First-principles data

PET-MAD-S 1.6+D3(BJ) (machine-learned potential) gives a neutral tellurium vacancy (site 5 of 6) in a sheet of Bi3SbTe6 (pure-element reservoirs, 20-atom supercell) a formation energy of 1.51 eV.
DFT-PBEsol gives a neutral zinc-on-magnesium antisite defect in ordered Mg0.5Zn0.5O (P-4m2) (pure-element reservoirs, 32-atom supercell) a formation energy of 2.34 eV.
DFT-PBE gives a neutral aluminum vacancy (site 3 of 5) in ordered AlP0.4As0.6 (R3m) (pure-element reservoirs, 70-atom supercell) a formation energy of 4.85 eV.
SevenNet-0 (machine-learned potential) predicts that a neutral silicon vacancy in ordered Si0.125Ge0.875 (P-42m) (biaxially strained by -1.5% in the (001) plane, supercell of 32 atoms, germanium-rich) has a formation energy of 0.90 eV.
DFT (LDA) gives a neutral sulfur-on-selenium antisite defect (site 4 of 5) in Ti2ZrSSe5 (P3m1) (pure-element reservoirs, 36-atom supercell) (remark: doubtful: it includes the strain energy of another functional's geometry) a formation energy of -0.46 eV.
DFT (LDA) gives a neutral germanium vacancy in Mg2TiGeO6 (R3) (pure-element reservoirs, 40-atom supercell) a formation energy of 11.55 eV.
DFT-PBEsol predicts that a neutral tin-on-silicon antisite defect in ordered Sn0.5Si0.5O2 (Cmmm) (pure-element reservoirs, 24-atom supercell) (remark: doubtful) has a formation energy of 3.11 eV.
MACE-MPA-0 (machine-learned potential) predicts that a neutral zirconium vacancy in ordered Hf0.75Zr0.25O2 (P-4m2) (pure-element reservoirs, 48-atom supercell) has a formation energy of 15.56 eV.